Calculated properties

Formula, Space group, Case, Functional, Remark, Result, expt.
Te2V, -, freestanding sheet, r2SCAN meta-GGA, doubtful, density of states within about 0.2 eV of the Fermi level 0.584 states/eV per atom; largest spin moment on one atom 1.472 μB, -
cubic CoF6Ti, "Fm-3m, no. 225", (001) in-plane biaxial strain of -4.5%, DFT (PBEsol), not the ground state, computed band gap 0.00 eV, -
cubic CsNbSe3, "Pm-3m, no. 221", -, DFT-LDA, -, volume 25.8 Å³ per atom, -
S2Ta, -, freestanding sheet, DFT (PBEsol), -, lattice constant a 3.328 Å; mean distance to the nearest neighbour 2.460 Å; height between the outermost atoms 3.074 Å; shortest distance from Ta to its first shell of neighbours 2.460 Å; longest distance from Ta to its first shell of neighbours 2.460 Å, -
orthorhombic HfMoO4, "Cmmm, no. 65", under an applied pressure of 8 GPa, HSE06 hybrid DFT, -, net magnetic moment 0.33 μB per atom, -
orthorhombic Ba3O9Sn2Zr, "Cmmm, no. 65", -, DFT (PBE), -, density 6.593 g/cm³; mean distance to the nearest neighbour 2.266 Å; lattice constant a 5.934 Å; lattice constant b 17.80 Å; lattice constant c 4.219 Å; mean distance from the Sn site to its 6 nearest neighbours 2.099 Å, -
cubic AlO3Sc, "Pm-3m, no. 221", -, DFT (PBE), -, bulk modulus 201 GPa, "AlO3Sc (GdFeO3-type perovskite, Pnma): bulk modulus = 218 GPa (isothermal, from high-pressure compression)"
rhombohedral BGaP2, "R3m, no. 160", (0001) in-plane biaxial strain of -0.8%, r2SCAN+D3(BJ), -, hole mass (harmonic mean over directions) 0.264 m_e, -